Q: What does r2SCAN meta-GGA give for Y2O2Te (space group No. 139) ((110) plane strained biaxially by +1.6%)?
A: The strain energy per atom is 4.993 meV atom⁻¹ and the mean in-plane stress σ∥ (positive = tensile) is 2.675 GPa.

Q: What does DFT-LDA give for Zn2MgSeTe2 (space group No. 156) (+3.6% [0001] uniaxial strain)?
A: The strain energy per atom is 8.278 meV atom⁻¹ and the axial stress under uniaxial loading (tensile positive) is 2.886 GPa.

Task: estimate the PET-OMAD-S (machine-learned potential) result for AlV2C MAX phase ((10-10) in-plane biaxial strain of -1.5%, no out-of-plane cell relaxation).
Answer: strain energy per atom 6.878 meV atom⁻¹ and mean in-plane stress σ∥ (positive = tensile) -6.645 GPa

Q: What does DFT (PBEsol) give for ordered AlP0.25As0.5Sb0.25 (space group No. 160) (+3% [0001] uniaxial strain)?
A: The strain energy per atom is 7.821 meV atom⁻¹ and the axial stress under uniaxial loading (tensile positive) is 3.559 GPa.

Task: estimate the MACE-MPA-0 (machine-learned potential) result for Cs2KCuF6 (space group Fm-3m) (-2.4% biaxial strain in the (111) plane).
Answer: strain energy per atom 3.924 meV atom⁻¹ and mean in-plane stress σ∥ (positive = tensile) -1.439 GPa

Q: What does DFT (PBEsol) give for R-Nb2O5 (space group No. 12) (-2% [010] uniaxial strain)?
A: The strain energy per atom is 3.989 meV atom⁻¹ and the axial stress under uniaxial loading (tensile positive) is -4.493 GPa.

Q: What does BEEF-vdW give for Y2Ba2O5 (space group No. 12) (-4.5% strain along [100], no Poisson relaxation)?
A: The strain energy per atom is 18.25 meV atom⁻¹ and the axial stress under uniaxial loading (tensile positive) is -7.251 GPa.

Q: What does PET-MAD-S 1.6+D3(BJ) (machine-learned potential) give for 1T-HfSe2 (space group P-3m1) (-1.5% uniaxial strain along [11-20], other dimensions held)?
A: The strain energy per atom is 2.161 meV atom⁻¹ and the axial stress under uniaxial loading (tensile positive) is -1.852 GPa.

Q: What does PET-MAD-S 1.6 (machine-learned potential) give for C15 V2Ta (space group No. 227) ((111) plane strained biaxially by +0.8%)?
A: The strain energy per atom is 1.558 meV atom⁻¹ and the mean in-plane stress σ∥ (positive = tensile) is 2.077 GPa.

Task: estimate the r2SCAN meta-GGA result for ordered CuAlSe0.5S0.5Te (space group No. 5) (-1.5% [010] uniaxial strain).
Answer: strain energy per atom 0.812 meV atom⁻¹ and axial stress under uniaxial loading (tensile positive) -0.729 GPa

Task: estimate the DFT (PBEsol) result for cubic AlN (space group No. 216) ((001) plane strained biaxially by +2%).
Answer: strain energy per atom 6.607 meV atom⁻¹ and mean in-plane stress σ∥ (positive = tensile) 4.929 GPa

Task: estimate the DFT-LDA result for GaBiF6 (space group No. 148) ((11-20) plane strained biaxially by +0.5%).
Answer: strain energy per atom 0.132 meV atom⁻¹ and mean in-plane stress σ∥ (positive = tensile) 0.331 GPa

Task: estimate the DFT (PBEsol) result for YAgSe2 (space group C2/m) (+1% biaxial strain in the (010) plane).
Answer: strain energy per atom 1.226 meV atom⁻¹ and mean in-plane stress σ∥ (positive = tensile) 0.783 GPa

Q: What does MACE-MPA-0 (machine-learned potential) give for β-MoB ((100) in-plane biaxial strain of +3.6%, no out-of-plane cell relaxation)?
A: The strain energy per atom is 63.01 meV atom⁻¹ and the mean in-plane stress σ∥ (positive = tensile) is 24.57 GPa.

Task: estimate the r2SCAN meta-GGA result for BeO (space group No. 136) (+1% [001] uniaxial strain).
Answer: strain energy per atom 0.854 meV atom⁻¹ and axial stress under uniaxial loading (tensile positive) 4.180 GPa

Q: What does PET-MAD-S 1.6 (machine-learned potential) give for tetragonal TiSrO3 (space group No. 140) (-1% [100] uniaxial strain)?
A: The strain energy per atom is 0.994 meV atom⁻¹ and the axial stress under uniaxial loading (tensile positive) is -2.692 GPa.